First-principles data

1. orthorhombic ScIrZn [No. 63]: r2SCAN meta-GGA states at the Fermi level 0.53 per eV per atom
2. monoclinic La$_{5}$Y$_{5}$Sc$_{2}$ [No. 12]: r2SCAN meta-GGA states at the Fermi level 1.08 per eV per atom